Simulation summary

When the reaction CH3CHCH* → CH2CHCH* + H* on Al-terminated Ni2Al3(10-11) is calculated with r2SCAN+rVV10//rev-vdW-DF2 (remark: the same calculation in rev-vdW-DF2 missed its lab check), the activation energy (Ea) relative to the adsorbed reactant state is 1.07 eV.
When Ca substituting for Al paired with Zr substituting for Al in 2H-AlN (ground-state configuration in each charge state) is calculated with r²SCAN (remark: not checked against measurements), the relaxation volume in charge state +1 with the Fermi level at the valence band maximum is 20.1 Å3, the defect relaxation volume in charge state +1 at EF = E_CBM is 26.9 Å3, the linear strain dependence of the formation energy under in-plane biaxial tension on (001), defect charge +1, Fermi level pinned at the valence band edge is -417 meV/%, the strain sensitivity of the defect formation energy under [100] uniaxial tensile stress, signed minimum over orientations (q = +1, Fermi level at VBM) is -174 meV/% and the max. dE_f/dε over orientations (uniaxial stress ∥ [100], tensile ε > 0, q = +1, EF = E_VBM) is -136 meV/%.
We ran r²SCAN on a Zn atom (bonded to 5 O; 3.40 Å from the defect) at interstitial H (charge -1; as H on metal; nearest metals Ga at 1.8 Å, In at 2.1 Å, Ga at 2.5 Å, Zn at 2.6 Å and Ga at 2.6 Å) in amorphous oxide with a metal composition of In:Ga:Zn = 1:3:2 (remark: such values missed their lab check; a learned potential made the glass; usually not the lowest form at this charge) and found that its ⁶⁷Zn quadrupole coupling C_Q (eQV_zz/h) is 24.1 MHz and its EFG tensor asymmetry is 0.28.
We ran r²SCAN on a Ga atom (bonded to 4 O; 3.30 Å from the defect) at interstitial H (charge -1; as H on metal; nearest metals Ga at 1.7 Å, Ga at 1.8 Å, Ga at 2.6 Å, Zn at 2.7 Å and In at 3.1 Å) in amorphous oxide with a metal composition of In:Ga:Zn = 1:4:1 (remark: such values missed their lab check; a learned potential made the glass; usually not the lowest form at this charge) and found that its ⁷¹Ga QCC (C_Q) is -24.0 MHz and its EFG tensor asymmetry is 0.57.
When S substituting for O in monoclinic ZrO2 [P21/c] (charge -1, spin 1/2, on the O site with 3 Zr at a mean 2.09 Å, about C1 symmetry, nucleus: Zr with 7 O at 2.06 to 2.30 Å, 5.63 Å from the atom with the most spin) is calculated with PBEsol on HSE06 geometries, the net spin within the atom's Voronoi cell is 0.009 electrons.
When an O atom (neighbours In at 2.08 Å (which has 6 O), In at 2.11 Å (6 O), In at 2.13 Å (5 O); 2.84 Å from the defect) at an O vacancy holding one H (charge -1; as H on metal; the missing O was bonded to 2 In and 1 Ga; nearest metals In at 1.9 Å, In at 2.0 Å, Ga at 2.8 Å, In at 3.4 Å and In at 3.4 Å) in amorphous indium gallium oxide with an atomic In:Ga ratio of 2:1 is calculated with r²SCAN (remark: not checked against measurements; a learned potential made the glass; it may ionize in a larger cell; metals trap two of the electrons, and in HSE06 such forms are almost never as stable as charge +1; includes a lasting rearrangement of the glass; without the cell's charged background, about 0.2 eV higher per unit of positive charge; with the core hole its sign may differ), the initial-state O 1s core-level shift (CLS) from the mean O binding energy in the defect-free film is -0.61 eV and the change in the atom's initial-state O 1s binding energy on introducing the defect is -0.97 eV.
When a nonpolar o-phase (Pbcn) Hf0.5Zr0.5O2 (100) film with 6 layers of metal ions and vacuum on both sides (Miller indices referred to a 4.9 × 5.7 × 5.2 Å cell, alternating Hf and Zr planes, 1 HF adsorbed per 30 Å² cell on each surface) is calculated with PBEsol on r2SCAN+rVV10 geometries (remark: not checked against measurements; the bare film is only metastable), the reaction energy per HF taken up by the bare film (negative if exothermic) is -2.388 eV.
We ran r2SCAN+rVV10 on the reaction O-Zr(MeCp)2(OMe)* + O3 → O-Zr(MeCp)(OMe)(MeCpO3)* (oxidant's insertion; following O-H* + Zr(MeCp)2Me(OMe) → O-Zr(MeCp)2(OMe)* + CH4; the grafted Zr is bonded to one O of the surface) on α-cristobalite SiO2(101) with single silanols (one OH per surface Si) at 4.9 per nm² (in-plane supercell area 1.63 nm²) and found that its length of the shorter of the two newly formed C–O bonds in the product is 1.45 Å and its d(C–O) in the product (longer of the two new bonds) is 1.46 Å.
When Cl substituting for As in c-BAs (charge state +2) is calculated with HSE06 (remark: from a small supercell, whose images affect the defect strongly; rough, as an atom is too loosely held to be harmonic), the minimum principal value of the onsite force-constant tensor Φii of the chlorine atom is 4.3 eV/Å², the on-site IFC of Cl (intermediate axis) is 4.6 eV/Å² and the Cl self-force constant along the stiffest principal axis is 5.0 eV/Å².
We ran r2SCAN+rVV10 on rev-vdW-DF2 geometries on an ordered monolayer of the sulfonic acid C8H18O3S (R-SO3H → RSO3* + H*, R = octyl, H* on a surface anion) on bare wurtzite ZnO(10-10) (2-molecule cell, 2.39 molecules/nm²) (remark: not checked against measurements) and found that its average reaction energy per adsorbate (uncoated surface and gas as reference, negative = favourable) is -3.50 eV.
We ran PBEsol on HSE06 geometries on vanadium (V, which isn't a vacancy) on Si's site next to interstitial H in 4H-SiC [P63mc] (4H polytype, charge 0, spin 1, on the quasi-cubic site of Si, about Cs symmetry, nucleus: V with 1 H at 1.74 Å and 5 C at 1.97 to 2.54 Å, part of the defect and with the most spin) and found that its net spin within the atom's Voronoi cell is 1.575 electrons.
We ran optB88-vdW//rev-vdW-DF2 on the elementary step N2O* → N2* + O* on O-covered Rh(111) with 9.9 preadsorbed O atoms per nm² (slab cell with a surface area of 1.01 nm²) (remark: the same calculation in rev-vdW-DF2 missed its lab check on clean surfaces' barriers; the layer rearranges into a higher form than its reference, and a lower one may exist; the barrier may be far too high, as the path may not begin at the reactant's lowest pose; the search may have missed a lower arrangement of the layer) and found that its ETS − E(separately adsorbed products) is 2.31 eV.
When an O atom (bonded to 2 Ga and 1 Zn; 2.92 Å from the defect) at interstitial H (charge -1; as a hydroxyl; nearest metals Ga at 2.4 Å, Ga at 2.5 Å, Ga at 2.5 Å, Ga at 2.6 Å and Zn at 2.6 Å) in amorphous gallium zinc oxide with an atomic Ga:Zn ratio of 5:1 is calculated with r²SCAN (remark: such values missed their lab check; a learned potential made the glass; metals trap two of the electrons; includes a lasting rearrangement of the glass), the ¹⁷O quadrupole coupling constant (C_Q) is 4.93 MHz and the EFG tensor asymmetry is 0.43.
When a surface Hf atom (bonded to 6 O; 1.7 Å below the adsorbate-free surface's top heavy atom) beside reacted O3 (split into HO2 (with H from the slab, on Hf) and H2NO (with NH2 from the slab, with no bond to the surface)) on aminated monoclinic HfO2(001) (bridging NH2: 3.8 nm⁻², bridging OH: 3.8 nm⁻²) (at a coverage of 0.95/nm²) is calculated with r2SCAN ΔSCF on r2SCAN+rVV10 geometries (remark: its lab check passed, but had no case like this; the surface is metastable, as it has a lower form; other products may be lower; less sure for a transition metal in a compound), the Hf 4f7/2 binding energy shift relative to the substrate peak is 0.04 eV, the initial-state term of ΔEB(Hf 4f7/2) relative to the substrate line is -0.17 eV and the Hf 4f7/2 XPS shift due to final-state effects, measured from the substrate's own peak is 0.21 eV.
When an O atom (neighbours Ga at 1.83 Å (which has 4 O), Ga at 1.84 Å (4 O), Zn at 1.97 Å (4 O)) in amorphous Ga-Zn oxide (Ga:Zn = 1:2) (defect-free, quenched sample 2, 1 eV broadening, energy scale calibrated to ZnO's measured peak) is calculated with r2SCAN with a full core hole (remark: not checked against measurements; a learned potential made the glass), the O K-edge absorption intensity at the top of peak 1 of 3 (as a cross section) is 1.07 Mb, the O K-edge XANES peak height (absolute cross section, 2nd of 3 peaks) is 1.00 Mb and the O K-edge NEXAFS cross section at the 3rd of 3 maxima is 0.49 Mb.
When gaseous SiMe3(NHtBu) (name: (tert-butylamino)trimethylsilane) is calculated with binary-encounter-Bethe (BEB) theory on G0W0 levels//ωB97X-D3(BJ) (remark: not checked against measurements), the E(σ_max) for electron-impact ionization is 71 eV.
When the aqueous cleavage of the Si-As bond of SiH2(OH)-AsH2 (a cluster model of arsenic-doped silicon) by F⁻ with NH4⁺ (3 further explicit waters, etchant at 1 mol/L, its parts already together, associative path) is calculated with PBE0-D3(BJ)/SMD//B3LYP-D4 (remark: this method missed its lab check), the ΔG of the product complex vs. separated reactants (25 °C) is -30.0 kJ/mol.
When a free-standing (001) slab, 0.57 nm thick, of TaP [I41md] (thickness: 4 atomic layers, termination: asymmetric (Ta on top), top-side adsorbate: ordered Cl at 9 atoms/nm², temperature: 300 K, transport axis: in-plane <100> with the lower conductance) is calculated with PBEsol on rescaled r2SCAN geometries (remark: not checked against measurements), the width-normalised ballistic conductance for a chemical potential shift of -0.2 eV is 3.65 G₀/nm, the width-normalised ballistic conductance for a chemical potential shift of -0.1 eV is 3.08 G₀/nm, the width-normalised ballistic conductance for a chemical potential shift of +0.1 eV is 2.82 G₀/nm and the width-normalised ballistic conductance for a chemical potential shift of +0.2 eV is 2.51 G₀/nm.
We ran r2SCAN ΔSCF on r2SCAN+rVV10 geometries on a C atom (bonded to H and 2 C; one of 2 alike) of intact adsorbed MgCp2 on clean GaAs(110) (at a coverage of 0.74/nm²) (remark: not checked against measurements; partly dissociated, with a bond stretched by over 18%) and found that its ΔBE(C 1s) vs. C bonded to H, 2 C and Mg in MgCp2(g) is -1.17 eV, its carbon 1s initial-state core-level shift relative to C bonded to H, 2 C and Mg in gaseous MgCp2 is 0.77 eV and its carbon 1s shift, final-state (screening) part, relative to C bonded to H, 2 C and Mg in gaseous magnesocene is -1.94 eV.
When a bilayer of GaSe-type Ga2SeTe (Se-Ga-Ga-Te from the bottom) on ZrSe2 in AbC BaaB stacking (sites lettered from the bottom, anions in capitals, strained to a common lattice) is calculated with r2SCAN+rVV10 (remark: not checked against measurements), the energy relative to AbC AccA stacking is 12.04 meV per unit cell, the vertical distance between the nearest atomic planes of adjacent layers is 3.238 Å, the electrostatic potential offset between vacuum plateaus (top minus bottom) is 312.5 mV, the frequency of the shearing vibration between rigid layers is 11.6 cm^-1, the interlayer breathing mode of rigid layers is 26.0 cm^-1 and the electron transfer between the layers (positive when the upper layer gains electrons) is 0.59 ×10¹² cm⁻².
We ran PBE0-D3(BJ)/SMD//B3LYP-D4 on acid hydrolysis of the Si–C bond in the low-k organosilicate cluster model Si(OH)3-CH3 by aqueous H3O⁺ (6 extra explicit H2O, [etchant] = 1 M, dissociative mechanism) (remark: this method missed its lab check; probably too high, as the hydronium must stay beside the bond) and found that its complexation free energy at 25 °C (reactant complex minus separated reactants) is 15.5 kJ/mol, its Gibbs energy of the first transition state relative to the separated reactants (Si-C breaks and H transfer, 25 °C) is 166.0 kJ/mol, its Gibbs energy of the first intermediate relative to the separated reactants (with the bond broken and nothing in its place, 25 °C) is 137.5 kJ/mol, its G(TS2) − G(separated reactants) for H transfer at 25 °C is 136.6 kJ/mol, its G_IM2 − ΣG(isolated reactants) at 25 °C (bond-cleaved intermediate with the vacated site unoccupied) is 123.2 kJ/mol and its ΔG of the product complex vs. separated reactants (25 °C) is -59.5 kJ/mol.
When H adatom on Ir(211) with 2.2 MeCp per nm² preadsorbed (slab cell with a surface area of 1.82 nm²) is calculated with r2SCAN+rVV10//rev-vdW-DF2 (remark: the same calculation in rev-vdW-DF2 missed its lab check on clean surfaces; the clean surface's cell may differ in width), the shift in adsorption energy vs. the clean surface (positive if weaker) is 0.24 eV.
When Pt substituting for Ti in rutile TiO2 (net magnetization 2 μB (q = +2), 1 μB (q = +1)) is calculated with HISS + one-dimensional multiphonon theory with HSE06 coupling (remark: the spin is unsure; the carrier changes its orbital on the way; depends on the cell's size; the host also self-traps holes; from an extrapolated curve; such values missed their lab check badly, and real capture can be far faster), the direct multiphonon-emission cross section for valence-band hole capture at 300 K, q = +1 is 2e-15 cm².
When a near-interface Si dangling bond with three Si back-bonds at HfO2/Si(001) (0.6 Å into the Si from interface 1, the upper (001) face of Si against HfO2, total charge 0, reaction: Si-H + HF → Si-F + H2) is calculated with r²SCAN (remark: one path at one site in one model; only H's modes are counted, with one too many at the saddle; not checked against measurements), the zero-point vibrational energy (ZPVE) correction to the forward barrier height, with H is -0.079 eV, the zero-point vibrational energy (ZPVE) correction to the forward barrier height, deuterium case is -0.056 eV, the zero-point energy correction to the reverse barrier for hydrogen is 0.000 eV, the zero-point vibrational energy correction to the reverse activation barrier, deuterium isotope is 0.000 eV, the ZPE(final state) − ZPE(initial state), H isotope is -0.080 eV and the ΔE_ZPE (reaction, D) is -0.056 eV.
We ran r²SCAN on an In atom (bonded to 5 O; 3.94 Å from the defect) at an O vacancy (charge +2; the missing O was bonded to 1 In and 2 Ga; nearest metals Ga at 1.7 Å, In at 2.3 Å, Ga at 2.9 Å, Ga at 3.0 Å and In at 3.5 Å) in amorphous oxide with a metal composition of In:Ga:Zn = 3:2:1 (remark: such values missed their lab check, which had only other elements; a learned potential made the glass) and found that its ¹¹⁵In nuclear quadrupole coupling constant (C_Q) is -177 MHz and its EFG tensor asymmetry is 0.74.
When F on O's site in amorphous In-Ga-Zn oxide (In:Ga:Zn = 1:2:1) (at an O site originally bonded to Ga at 1.84 Å, Zn at 1.92 Å, In at 2.10 Å) is calculated with r²SCAN (remark: a learned potential made the glass; not checked against measurements; one site in one model; includes a lasting rearrangement of the glass), the Fermi level, counted upwards from the conduction band minimum, at which the ion takes two electrons and parts into a neutral O vacancy and a distant ion (charge +1) is 0.92 eV.
We ran HSE06 on vanadium (V, which isn't a vacancy) on Zn's site in zinc-blende ZnS [F-43m] (remark: less sure for a partly filled d or f shell; the host's gap may be too narrow; this method missed its lab check) and found that its transition level ε(+/0) measured from the VBM is 1.79 eV and its transition level ε(+/0) measured down from the CBM is 1.59 eV.
We ran transition-state theory with Eckart tunneling on ωB97M-V//ωB97X-D3(BJ) on the gas-phase ligand exchange Co(CH2CHCH2)(CO)3 + SiH2I2 → CoI(CO)3 + SiH2ICH2CHCH2 (remark: not checked against measurements; needs a change of spin, so may be far slower; another path, which needs no crossing of spins, may set the rate) and found that its log_10 Pr (reaction probability per collision, triplet path, HPL, 100 °C) is -18.9, its log_10 Pr (reaction probability per collision, triplet path, HPL, 200 °C) is -15.9, its log_10 Pr (reaction probability per collision, triplet path, HPL, 300 °C) is -13.9 and its log_10 Pr (reaction probability per collision, triplet path, HPL, 400 °C) is -12.4.
When the etch step (*Ge)2(*SiCl)GeCl → (*Ge)2GeCl2 + *Si (Cl moving from its neighbour; once the site has reacted with 1 Cl2) on bare p(2×2)-reconstructed Si0.5Ge0.5(100) with buckled dimers (A_cell = 1.22 nm²) is calculated with r2SCAN+rVV10 (remark: not checked against measurements; one random arrangement of the alloy; other bonds change too; the product isn't quite the equation's), the reaction energy is 0.34 eV.
We ran HSE06 on r2SCAN geometries on Cd-doped GaP (F-43m, 7.7×10²⁰ cm⁻³, 3.12% of Ga sites substituted) (periodic dopants in the neutral charge state, lattice vectors of the r2SCAN-relaxed undoped host, spin-orbit effects omitted) (remark: this method missed its lab check) and found that its m*_opt (holes) is 0.463 mₑ and its ħω_p is 1.52 eV.
When an antiparallel bilayer of Bi2Se3 in AbCaB BaCbA stacking (stacking order: bottom → top, anions: uppercase) is calculated with LDA (remark: not checked against measurements), the energy relative to AbCaB CbAcB stacking is 133.77 meV per unit cell and the vertical distance between the nearest atomic planes of adjacent layers is 3.486 Å.
We ran r2SCAN+rVV10 on an O atom (bonded to 3 Ta of the surface; one of 4 alike) of reacted RuO4 (split into Ru (on Ta) and 4 × O (on Ta)) on bare θ-TaN(0001), ending in Ta (at a coverage of 1.12/nm²) (remark: the surface is metastable, as it has a lower form; other products may be lower) and found that its shortest O–Ta bond length to the surface is 2.03 Å, its longest O–Ta bond length to the surface is 2.06 Å and its height relative to the topmost heavy atom of the surface before adsorption is 1.2 Å.